DFT results

r²SCAN with HSE06's shift run on B–Si–O–N glass (22.2 at.% B, 19.7 at.% Si, 29.1 at.% O and 29.1 at.% N) (remark: a learned potential made the glass) finished: calculated Tauc gap = 4.68 eV, refractive index at 633 nm = 1.717
r²SCAN+rVV10 run on Hf14.1Ti9.6Nb8.3O68.1 glass (remark: a learned potential made the glass) finished: density = 6.400 g/cm³, Young's modulus = 119 GPa, mean coordination of the cations = 5.97, mean bond length = 2.024 Å, formation energy = -3.34 eV/atom